| Formula | Case | Method | Remark | Result |
|---|---|---|---|---|
| unsupported 6-cation-layer (001) slab cleaved from ferroelectric o-ZrO2 (Pca21) | polar axis c, with 2 × (F⁻ added on the positive face and O replaced by F on the negative face) per 27 Å² cell, faces named by its polarization as cut | r2SCAN on r2SCAN+rVV10 geometries | not checked against measurements; the film left that phase as it relaxed, and what it became depends on the search | excess energy normalised to surface area, averaged over both sides, taking the crystal and free HF and H2O at 0 K as zero -0.273 J m-2; ΔE vs. bulk m-phase (P21/c) and free HF and H2O at 0 K -26.0 meV per cation; ΔE_vac (P+ surface minus P− surface) 0.00 eV |
| a free-standing (-101) film of 3 cation layers cut from monoclinic (P21/c) Hf0.5Zr0.5O2 | Hf and Zr in alternate planes, bare | r2SCAN on r2SCAN+rVV10 geometries | not checked against measurements; the film left that phase as it relaxed, and what it became depends on the search | surface excess energy per unit area relative to the parent crystal, averaged over both sides 1.360 J m-2; excess energy over the monoclinic bulk crystal (space group P21/c) 991.2 meV per cation; absolute electrostatic potential energy difference between the vacuum regions on either side of the slab 0.00 eV |
| unsupported 7-cation-layer (001) slab cleaved from ferroelectric o-HfO2 (Pca21) | polar axis c, bare, faces named by its polarization as cut | one-shot HSE06 on r2SCAN+rVV10 orbitals and geometries | not checked against measurements; the film left that phase as it relaxed, and what it became depends on the search | surface excess energy per unit area relative to the parent crystal, averaged over both sides 1.449 J m-2; excess energy over the monoclinic bulk crystal (space group P21/c) 410.3 meV per cation |